First-principles data

[HSE] NbAlSr4O8(102) surface (P2_1/c, no. 14), terminated by O over Nb, from the bulk band edges: electron affinity = 1.60 eV
[r²SCAN] Bi2O2S(101) surface (I4/mmm, no. 139), terminated by Bi over O, from the bulk band edges: electron affinity = 3.29 eV